Calculations on trigonal Ge4SnC3 (No. 156) with MACE-MPA-0 (machine-learned potential) yield a Hill-averaged shear modulus GH of 32.02 GPa, a modulus of elasticity (Hill average) of 83.94 GPa, a C11 of 111.7 GPa, a C12 of 50.85 GPa, a C13 of 47.60 GPa and a C33 of 155.8 GPa.